First-principles data

Formula, Symmetry, System, Functional, Vacuum work function [eV]
KNi5TlS2, "P4/mmm, No. 123", "(001)-oriented surface, nonmagnetic calculation", DFT (PBE), 1.41
Ba5Pd3H2, "C2/m, No. 12", (40-1)-oriented surface, r2SCAN meta-GGA, 2.19
Heusler Pd2ZrAl, -, (331)-oriented surface, r2SCAN meta-GGA, 4.18
PdPtGe, "Pnma, No. 62", (001)-oriented surface, r2SCAN meta-GGA, 4.77